[r2SCAN meta-GGA] C-type O3Sc2, As_O: Q_Bader(As), q = +7 = 2.76 e
[HSE06 hybrid DFT] GaP, Ru_Ga, energetically preferred configuration in each charge state (remark: not checked against measurements): shift of the defect formation energy on -1.5% hydrostatic volume change, q = +1, Fermi level pinned at the valence band maximum = -30 meV, shift of the defect formation energy on +1.5% hydrostatic volume change, q = +1, Fermi level pinned at the valence band maximum = 30 meV, formation energy relative to the unstrained crystal at -2% biaxial strain in the (001) plane, most stable orientation, defect charge +1, Fermi energy at the valence band edge = 30 meV, formation energy relative to the unstrained crystal at +2% biaxial strain in the (001) plane, most stable orientation, defect charge +1, Fermi energy at the valence band edge = 179 meV, change in defect formation energy at -1% strain under uniaxial stress along [110] for charge state +1, most favorable orientation, Fermi level at the VBM = 48 meV, change in defect formation energy at +1% strain under uniaxial stress along [110] for charge state +1, most favorable orientation, Fermi level at the VBM = 44 meV
[r²SCAN+rVV10] adsorbate-free m-HfO2(-111), ligand transfer O* + TaF5 → O-TaF4* + F*, which hands F to a top Hf atom (originally bonded to 6 O), surface unit cell of 1.31 nm²: QTAIM charge of the reacting O atom in the transition state = -1.36 e, QTAIM charge of the reacting Hf atom in the transition state = 2.75 e, QTAIM charge of the reacting Ta atom in the transition state = 3.17 e, QTAIM charge of the reacting F atom in the transition state = -0.72 e
[HSE06 hybrid DFT] Fe substituting for Ga together with added H near the amorphous SiO2/amorphous InGaZnO4 interface (structural model 2), distance from interface 1 into the amorphous InGaZnO4: 4.1 Å (remark: one site in one model; includes a wider rearrangement of the stack; an unsure charge correction; not checked against measurements): E_b(H) at constant q = +2 (vs. free H atom, E_b > 0 means bound) = 4.82 eV, E_b(H) at constant q = +1 (vs. free H atom, E_b > 0 means bound) = 4.58 eV, dissociation energy for release of a free H atom, E_F = E_VBM of a-InGaZnO4 = 4.82 eV